Calculated properties

r2SCAN+rVV10 run on Ce3NpSe8Tl3 (R-3m, #166) finished: CBM effective mass = 7.00 m_e
r2SCAN meta-GGA run on DyMoO6Pa (P4_2nm, #102) finished: CBM effective mass = 12.00 m_e
r2SCAN+rVV10 run on LaS2Br2 (C2/m) finished: CBM effective mass = 9.10 m_e
r2SCAN+rVV10 run on C13H9BrO (P-1, #2) finished: CBM effective mass = 22.00 m_e
r2SCAN meta-GGA run on MgZnS2 (P3m1) finished: CBM effective mass = 0.23 m_e
r2SCAN+rVV10 run on SnCl2·2H2O (P2_1/c, #14) finished: CBM effective mass = 1.40 m_e
r2SCAN+U run on Co3K8O8 (C2/m, #12) finished: CBM effective mass = 47.00 m_e
r2SCAN meta-GGA run on K2O4SrZn2 (C2/m, #12) finished: CBM effective mass = 0.44 m_e
r2SCAN+rVV10 run on As2F12Pb (P-4m2, #115) finished: CBM effective mass = 1.50 m_e
r2SCAN meta-GGA run on O4RbSTl (Cmcm, #63) finished: CBM effective mass = 0.60 m_e
r2SCAN+rVV10 run on ClI5Rb2Th (I4mm, #107) finished: CBM effective mass = 1.60 m_e
r2SCAN+rVV10 run on C3H5NO2SZn (P2_12_12_1, #19) finished: CBM effective mass = 2.10 m_e